compound  symmetry  theory  remark  result
Mg2MnWO6  R3, #146  r2SCAN+U and HSE06  signs depend on the cell's orientation  piezo coefficient d11 2.9 pC/N; piezo coefficient d14 -8.3 pC/N; piezo coefficient d15 16.3 pC/N; piezo coefficient d22 3.8 pC/N; piezo coefficient d31 0.5 pC/N; piezo coefficient d33 2.6 pC/N
CdZn2Te3  Cc, #9  r2SCAN+rVV10 and r2SCAN  signs depend on the cell's orientation  piezo coefficient d31 -0.2 pC/N; piezo coefficient d32 0.1 pC/N; piezo coefficient d33 0.2 pC/N; piezo coefficient d35 0.1 pC/N
RhPSe  P2_13, #198  r2SCAN  signs depend on the cell's orientation  piezo coefficient d14 1.8 pC/N
Ca8N4S  F-43m, #216  r2SCAN  signs depend on the cell's orientation  piezo coefficient d14 -16.9 pC/N
Hg3AsS4Br  P6_3mc, #186  r2SCAN  signs depend on the cell's orientation  piezo coefficient d15 -2.3 pC/N; piezo coefficient d31 -1.4 pC/N; piezo coefficient d33 12.8 pC/N
ordered Mg0.8Cd0.2S  P3m1, #156  r2SCAN  signs depend on the cell's orientation  piezo coefficient d15 10.2 pC/N; piezo coefficient d22 -0.5 pC/N; piezo coefficient d31 5.5 pC/N; piezo coefficient d33 -11.8 pC/N
Ca3ZnAl4O10  Pca2_1, #29  r2SCAN  signs depend on the cell's orientation  piezo coefficient d15 -1.5 pC/N; piezo coefficient d24 -0.9 pC/N; piezo coefficient d31 -0.7 pC/N; piezo coefficient d32 -0.3 pC/N; piezo coefficient d33 0.2 pC/N
Ba2HfZrN4  P4mm  r2SCAN  signs depend on the cell's orientation  piezo coefficient d15 1.0 pC/N; piezo coefficient d31 0.0 pC/N; piezo coefficient d33 1.1 pC/N
Co3V2O8  Cmc2_1, #36  r2SCAN+U and HSE06  signs depend on the cell's orientation  piezo coefficient d15 0.1 pC/N; piezo coefficient d24 1.2 pC/N; piezo coefficient d31 0.1 pC/N; piezo coefficient d32 0.1 pC/N; piezo coefficient d33 -0.5 pC/N
ordered Cd0.8Zn0.2Se  R3m, #160  r2SCAN+rVV10 and r2SCAN  signs depend on the cell's orientation  piezo coefficient d15 -6.8 pC/N; piezo coefficient d22 -2.3 pC/N; piezo coefficient d31 -2.4 pC/N; piezo coefficient d33 4.2 pC/N
Li2MnSiO4  Pmn2_1, #31  r2SCAN+U and HSE06  signs depend on the cell's orientation  piezo coefficient d15 -5.5 pC/N; piezo coefficient d24 -8.7 pC/N; piezo coefficient d31 -4.6 pC/N; piezo coefficient d32 -3.5 pC/N; piezo coefficient d33 9.3 pC/N
Ta2Ir2InSb  I-42d  r2SCAN  signs depend on the cell's orientation  piezo coefficient d14 9.2 pC/N; piezo coefficient d36 9.5 pC/N